Simulation summary

Compound; Space group; Theory; Remark; Result; experiment
FePd3; Pmmn; r2SCAN; -; site moments (Fe) 3.54 μB; FePd3 (Pm-3m): ordered moment = 2.86 μB (for Fe, ordered alloy, neutron diffraction)
Rb₂PtAs₂; Cmcm, #63; r2SCAN+rVV10; -; "electron mass (along a) 0.26 m_e; electron mass (along c) 1.4 m_e; electron mass (along b) 4.3 m_e"; -
Ca3Au; P21/m; r2SCAN; -; "plasma frequency 3.10 eV; rms Fermi velocity 3.78 ×10⁵ m/s; resistivity times mean free path 21.2 ×10⁻¹⁶ Ω m²; lowest plasma frequency 2.82 eV; highest plasma frequency 3.33 eV; resistivity times mean free path along best axis 19.7 ×10⁻¹⁶ Ω m²"; -
BaFe₂Si₂O₇; P2₁/c, #14; r2SCAN+U shifted to the HSE06 gap; -; "onset of direct absorption at 1 per μm 3.88 eV; theoretical onset above band gap 0.55 eV; onset of direct absorption at 10 per μm 6.01 eV; direct absorption at 589 nm 0.00 per μm; efficiency of an ideal solar cell 0.5 μm thick by direct absorption 0.2 %"; -
AgBi(CO₃)₂; C2/c, #15; r2SCAN; elastically unstable; elastic constant (C46) 8.2 GPa; -
LaMg₂In₂; P4/nmm, #129; r2SCAN; -; "wavelength (dip in reflectance) 390 nm; reflectance (dip in reflectance) 54 %"; -
betaII-lithium manganese orthosilicate; -; r2SCAN+U; -; "hole mass (along a) 18 m_e; hole mass (along c) 19 m_e; hole mass (along b) 29 m_e"; -
Cs₂GeBr₅F; I4mm, #107; r2SCAN+rVV10; -; "energy above hull 30 meV/atom; cohesive energy 3.12 eV/atom; density 4.31 g/cm³"; -